Q: What does DFT (PBEsol) give for P-site C (C_P) in Ca2Cu4Si3P in P4mm (site fraction 1/4)?
A: The substitution energy is 3.05 eV.

Q: What does MACE-MPA-0 (machine-learned potential) give for the (010) Y2Rh2Zn surface in C2/c (film 8.0 angstroms in thickness)?
A: The surface energy is 1.22 J/m².

Task: estimate the PBEsol+SOC result for Sc-site Pt (Pt_Sc) in delafossite ScCuO2 in R-3m (site fraction 1/7).
Answer: net spin moment of the cell 0.975 μB, largest spin moment on one atom 0.522 μB and largest orbital moment on one atom, in size 0.096 μB

Task: estimate the HSE06 hybrid DFT result for Sb substituting for Ge (site 3 of 5) in SnGe11 in P31m (1 in 66) (remark: doubtful).
Answer: substitution energy 0.60 eV

Q: What does rMS-RPBEl give for a neutral Se vacancy (site 1 of 2) in Pd3Se4 in R-3m (28-atom cell, Pd-rich) (remark: doubtful: it includes the strain energy of another functional's geometry)?
A: The formation energy is 0.82 eV.

Task: estimate the HSE06+D3 result for Sb2SeS3 in Cm.
Answer: mean distance from Se to its nearest neighbour 2.211 Å and mean distance from S to its nearest neighbour 2.364 Å

Q: What does HSE06 hybrid DFT give for the (110) L21 MnRh2Al surface (film 6.3 angstroms in thickness) (remark: doubtful: it includes the strain energy of another functional's geometry)?
A: The surface energy is 2.06 J/m².

Q: What does DFT (PBEsol) give for Y6ZnTe3S2 in C2/m?
A: The density of states within about 0.4 eV of the Fermi level is 0.452 states/eV per atom.

Q: What does DFT (PBEsol) give for Sc-site Ga (Ga_Sc) (site 2 of 2) in Sc6As5Te in C2/m (site fraction 1/18)?
A: The density of states within about 0.4 eV of the Fermi level is 0.251 states/eV per atom.

Q: What does DFT (PBEsol) give for CaPd3Al2 in P6/mmm?
A: The volume is 17.4 Å³ per atom.

Task: estimate the r2SCAN+rVV10 result for N-site C (C_N) in filled beta-Mn-type Mo3Ni2N (site fraction 1/4).
Answer: substitution energy 1.28 eV

Task: estimate the DFT (PBEsol) result for Ca2PdIn in P4/mmm.
Answer: elastic Debye temperature 233.9 K

Task: estimate the DFT (PBEsol) result for RhCo3 in P63/mmc.
Answer: lowest optical phonon at the zone centre (negative if imaginary) 110.4 cm⁻¹

Q: What does HISS give for the (110) WMn2Si surface in Fm-3m (film 6.1 angstroms in thickness)?
A: The theoretical band gap is 0.00 eV.

Q: What does r2SCAN meta-GGA give for the (110) surface of HfZrSi2 in P4/mmm (10.6 Å film)?
A: The work function is 4.49 eV.

Q: What does r2SCAN meta-GGA give for vanadium-site W (W_V) in Ta6VRu in I4/mmm (site fraction 1/4)?
A: The substitution energy is -0.21 eV.

Task: estimate the r2SCAN+D3(BJ) result for a sheet of Nb2CSTe in P3m1 (1 layer) (remark: doubtful).
Answer: work function 5.86 eV

Task: estimate the r2SCAN meta-GGA result for Sr2IrRh4Sb3 in P-4m2.
Answer: lattice constant a 4.451 Å and lattice constant c 10.67 Å

Task: estimate the r2SCAN meta-GGA result for Ca-site Zr (Zr_Ca) in CaNi3Al2 in P6/mmm (site fraction 1/6).
Answer: density of states within about 0.4 eV of the Fermi level 0.462 states/eV per atom

Task: estimate the r2SCAN meta-GGA result for a neutral vacant Al site (Va_Al) (next to 3 Al and 2 Rh) in BaRhAl6 in P4/mmm (32-atom host supercell).
Answer: density of states within about 0.4 eV of the Fermi level 0.406 states/eV per atom

Q: What does HSEsol give for the (11-20) YLuO3 surface in R3c (film 8.5 angstroms in thickness)?
A: The ionization energy is 6.59 eV.

Q: What does HSE06 hybrid DFT give for a neutral Sn vacancy in NiSnTe4 in P2/m (24-atom cell)?
A: The density of states within about 0.4 eV of the Fermi level is 0.418 states/eV per atom.

Q: What does DFT (PBEsol) give for the (100) FeCoSn4 surface in I422 (film 6.3 angstroms in thickness)?
A: The mean distance to the nearest neighbour is 2.539 Å, the distance between the film's outermost nuclei is 5.165 Å and the shortest distance between two atoms is 2.532 Å.

Q: What does r2SCAN meta-GGA give for La2NiS in Cmcm?
A: The lattice constant a is 4.020 Å, the lattice constant b is 23.61 Å and the lattice constant c is 4.187 Å.

Task: estimate the DFT (PBEsol) result for CaTlSbCl6 in P312.
Answer: electron effective mass 1.19 electron masses

Q: What does DFT (PBEsol) give for the (110) Pt2Ni3 surface in I4/mmm (film 7.6 angstroms in thickness) (remark: doubtful)?
A: The magnetic moment is 0.49 μB per atom.

Q: What does DFT (PBEsol) give for the (110) HgZnO2 surface in I-42d (film 8.8 angstroms in thickness)?
A: The surface energy is 0.54 J/m².

Q: What does DFT (PBEsol) give for Pd-site Au (Au_Pd) in SrPd4In in F-43m (site fraction 1/16)?
A: The density of states within about 0.4 eV of the Fermi level is 0.437 states/eV per atom.

Q: What does r2SCAN+SOC give for C-site B (B_C) (site 2 of 2) in Hf4Ti2Al3C3 in C2/c (site fraction 1/6) (remark: doubtful: it includes the strain energy of another functional's geometry)?
A: The substitution energy is 1.45 eV.

Q: What does r2SCAN+D4 give for Cd2Zn3SSe4 in C2?
A: The theoretical smallest direct gap is 1.519 eV.

Q: What does MS1 give for a neutral Ba vacancy in Ba6ZrS8 in Fm-3m (30-atom cell)?
A: The net spin moment of the cell is 1.999 μB and the largest spin moment on one atom is 0.246 μB.

Task: estimate the HSE06 hybrid DFT result for Si substituting for Zn (site 2 of 5) in ZnS in Cm (1 in 15).
Answer: lattice constant a 6.659 Å, lattice constant b 3.812 Å, lattice constant c 16.13 Å, mean distance from the doped site to its 4 nearest neighbours 2.480 Å and change in volume per atom 0.679 %